Simulation summary

rVV10 predicts that Mo4Se3 (R-3m) (on the lattice of Bi4Se3) has a net magnetization of 0.86 μB per atom.

r2SCAN meta-GGA gives Rb₂AuCuSe₂ (C2/m) (uniaxially strained by -1% along [100]) a static dielectric constant of 7.3.

HSE06 hybrid DFT gives Cd2Hg3STe4 (Cm) (-2.4% uniaxial strain along [010]) a calculated band gap of 0.28 eV.

r²SCAN+D3(BJ) predicts that Sb₄S₃SeTe₂ (R3m) ([11-20], [1-100] shear strain component = +3.6%) (remark: without LO-TO splitting) has a highest phonon wavenumber at q = 0 (without LO–TO splitting) of 261 cm-1.

mBEEF gives BaNiO₃ (P6₃mc) (uniaxially strained by -1.5% along [11-20]) a calculated smallest valence-to-conduction band gap at the same k-point of 1.951 eV.

HSE06 hybrid DFT predicts that Ba₃SrNb₂O₉ (P-3m1) has a calculated smallest valence-to-conduction band gap at the same k-point of 4.599 eV.

AM05 predicts that NaNbO₃ (P4mm) (remark: doubtful; without LO-TO splitting) has a highest phonon wavenumber at q = 0 (without LO–TO splitting) of 651 cm-1.

r2SCAN meta-GGA predicts that MgLiCuSnS₄ (I-4) ((001) biaxial strain, ε = +1%) has a lowest Γ-point phonon frequency excluding acoustic modes (imaginary reported as negative) of 83.94 cm-1.

TPSSh predicts that GaAlN2 (R-3m) (at 4.5 GPa) has a calculated band gap of 3.54 eV.

r2SCAN meta-GGA predicts that RbTlHgS2 (P2/c) (remark: doubtful) has a directionally averaged hole effective mass (harmonic mean) of 0.885 m_e.

PET-OMat-S (machine-learned potential) predicts that Zn₂PBr (I-42d) (uniaxially strained by -1% along [001]) has an atomic volume of 24.3 Å3/atom.

DD-PBE0 gives La₄N₂S₃ (C2/c) (uniaxially strained by +1.5% along [010]) a calculated smallest valence-to-conduction band gap at the same k-point of 2.802 eV.

optB88-vdW predicts that D1a WNi₄ (uniaxially strained by -1% along [100]) has an average DOS within approximately ±0.2 eV of the Fermi level of 0.920 states/eV per atom.

r2SCAN meta-GGA predicts that WMo₂O₈ (P-3m1) ((0001) biaxial strain, ε = +1.5%) has a calculated band gap of 0.00 eV.

OFR2 predicts that RbMoSeO₆ (P312) (uniaxially strained by +1% along [11-20]) has an average DOS within approximately ±0.2 eV of the Fermi level of 0.193 states/eV per atom, an E(ε) − E(0) of -0.110 meV/atom and a σ (uniaxial, tension positive) of 1.040 GPa.

r2SCAN meta-GGA gives Ga₂At₃ (I4₁/amd) ((110) biaxial strain, ε = +1.5%) a lowest Γ-point phonon frequency excluding acoustic modes (imaginary reported as negative) of -49.01 cm-1.

BLYP gives NiIn₂ (Fm-3m) a lowest Γ-point phonon frequency excluding acoustic modes (imaginary reported as negative) of 116.1 cm-1.

rVV10 predicts that SnBr₂ (C2/m) (P = 8 GPa) has a lowest Γ-point phonon frequency excluding acoustic modes (imaginary reported as negative) of 41.88 cm-1.

HSE06 hybrid DFT predicts that TiSi₂Se₆ (P-31m) has an atomic volume of 20.3 Å3/atom.

r2SCAN meta-GGA predicts that Ti6Mn3TlIn2 (Cmmm) has a crystallographic density Dx of 7.649 g cm⁻³, a mean NN distance of 2.667 Å, an a of 4.347 Å, a lattice constant b of 13.04 Å, a lattice parameter c of 6.788 Å and an avg. distance from In to its 12 NNs of 2.997 Å.

LDA (VWN) predicts that Hf₂VAu (P4/mmm) (constrained to the Ti₂VAu lattice) has an average DOS within approximately ±0.2 eV of the Fermi level of 0.910 states/eV per atom and an average Fermi velocity of 3.723 10⁵ m/s.

DFT (PBEsol) predicts that Au₂SnGeTe₄ (Fmm2) (constrained to the Ag₂SnGeTe₄ lattice) has an average DOS within approximately ±0.2 eV of the Fermi level of 0.200 states/eV per atom.

r2SCAN meta-GGA predicts that Ag₂ZnGeS₂Te₂ (Fmm2) has a formation energy per atom of -0.28 eV atom⁻¹.

DFT-LDA predicts that LaYSc₂Au₄Ga₄ (C2/m) has an average DOS within approximately ±0.4 eV of the Fermi level of 0.564 states/eV per atom.